Al₃InAs₄ in P4̄3m, Cᵢ, chemically ordered alloy by DFT-HSE06 (remark: a charge may not be stable; a lower state may be missing; this method missed its lab check) → lowest stable charge state -2 e